Simulation summary

compound & symmetry & functional & cell volume per atom [Å^3/atom] \\
\hline
F8 In2 Mn1 & C2/m & r2SCAN+U & 13.4 \\